First-principles data

optB88-vdW gives As₃Ga₂In₄P₃ [P3m1, No. 156] (remark: doubtful: it includes the strain energy of another functional's geometry) a formation energy of -0.23 eV/atom.
PBEsol predicts that AsO₄Y [P2₁/c, No. 14] has a formation energy of -2.31 eV/atom.
PET-MAD-S 1.6+D3(BJ) (machine-learned potential) predicts that BaLaSe2F [P4/nmm] has a formation energy of -2.90 eV/atom.
rVV10 gives AlNi₅ [Cmmm, No. 65] a formation energy of -0.28 eV/atom.
vdW-DF2 gives Cu₇Pb [Fm3̄m, No. 225] a formation energy of 0.26 eV/atom.
PET-OMAD-S (machine-learned potential) predicts that Al₆IrRhTa₄ [P3̄m1, No. 164] has a formation energy of -0.56 eV/atom.
PBEsol gives BiGeIn₃ [P2₁/m, No. 11] a formation energy of 0.06 eV/atom.
HSE06 predicts that Li₂O₃U [C2/m, No. 12] (remark: doubtful: it includes the strain energy of another functional's geometry) has a formation energy of -2.69 eV/atom.
PET-OMAD-S (machine-learned potential) gives Se₃Zr [Cmcm, No. 63] (remark: doubtful: it includes the strain energy of another functional's geometry) a formation energy of -1.09 eV/atom.
PET-OMat-S (machine-learned potential) gives Co₄GePt₄Si₃ [Pm, No. 6] a formation energy of -0.40 eV/atom.
r2SCAN+D3(BJ) gives AlGa₇S₈ [P3m1, No. 156] a formation energy of -0.87 eV/atom.
MACE-MPA-0 (machine-learned potential) predicts that As₃Bi₂Ga₄In [R3m, No. 160] has a formation energy of -0.14 eV/atom.
N12 predicts that CuFeGa₈Rh₆ [I4/mmm, No. 139] (remark: doubtful: it includes the strain energy of another functional's geometry) has a formation energy of -0.66 eV/atom.
PBEsol predicts that Cu₆Nb₂PtTi [P4mm, No. 99] has a formation energy of -0.08 eV/atom.
PBEsol gives Cu₅Mn₄Ni [P3m1, No. 156] (remark: not the ground state; doubtful) a formation energy of 0.12 eV/atom.
OFR2 gives TaWCo4Al2 [P4/mmm] (remark: doubtful) a formation energy of -0.37 eV/atom.